Calculated properties

r²SCAN+rVV10 run on 3R-tungsten disulfide, +1.2% [1-100] uniaxial strain finished: energy relative to the unstrained cell = 1.859 meV/atom, uniaxial stress, positive in tension = 2.796 GPa
MGGAC run on InAl3N4 in Pmm2 finished: calculated smallest direct gap = 2.817 eV
PBEsol run on tetragonal BeZn3Se4 in I-42m (remark: without LO-TO splitting) finished: highest zone-center phonon = 480 cm⁻¹
r²SCAN+SOC run on tetragonal Zr5Ru3 in P4/mmm, -2.25% uniaxial deformation along [110], cell otherwise fixed finished: density of states within about 0.2 eV of the Fermi level = 0.633 states/eV per atom, energy relative to the unstrained cell = 7.488 meV/atom, uniaxial stress, positive in tension = -5.909 GPa